Computed values

Calculations on Co3CuAl3 (space group R3m, #160) with SevenNet-0 (machine-learned potential) yield a bulk modulus B_0 of 151 GPa. Calculations on TiSn4Se10 (space group C2/m, #12) with rVV10 yield a bulk modulus B_0 of 36 GPa. Calculations on TaWMo4RuIr (space group Pmm2, #25) with PET-OMat-S (machine-learned potential) yield a bulk modulus B_0 of 254 GPa. Calculations on ZnCuO2 (space group P4/mmm, #123) with vdW-DF3-opt2 yield a bulk modulus B_0 of 188 GPa. Calculations on BaIr2GaSn (space group P4/nmm, #129) with MACE-MPA-0 (machine-learned potential) yield a bulk modulus B_0 of 92 GPa. Calculations on V2Pd5Au (space group I4/mmm, #139) with SevenNet-0 (machine-learned potential) (remark: not the ground state) yield a bulk modulus B_0 of 163 GPa. Calculations on SrFeRhP2 (space group I-4m2, #119) with HSE06 yield a bulk modulus B_0 of 98 GPa. Calculations on Zn2CuAg (space group Imma, #74) with HSE06 yield a bulk modulus B_0 of 96 GPa. With SOGGA, we obtain for Mg2AgGaSe4 (space group I-42m) a bulk modulus B_0 of 54 GPa. With MACE-MPA-0 (machine-learned potential), we obtain for MgAg2TiSe4 (space group I-4, #82) a bulk modulus B_0 of 39 GPa. With PBEsol, we obtain for In2SbTe (space group P4/mmm) a bulk modulus B_0 of 53 GPa. Calculations on Co4Cu (space group I4/m, #87) with MEAM (force field) yield a bulk modulus B_0 of 168 GPa. Calculations on In2PSb (space group Ima2) with PBEsol yield a bulk modulus B_0 of 52 GPa. With MACE-MPA-0 (machine-learned potential), we obtain for NaLiMgZrSe4 (space group P2/m, #10) a bulk modulus B_0 of 43 GPa. With MACE-MPA-0+D3(BJ) (machine-learned potential), we obtain for Al2Si2O7 (space group C2/m) a bulk modulus B_0 of 183 GPa. With vdW-DF2, we obtain for NaMg2AlSe2S2 (space group Fmm2) (remark: doubtful: it relaxed to a cell whose proportions differ from the given one's by over 8%) a bulk modulus B_0 of 43 GPa.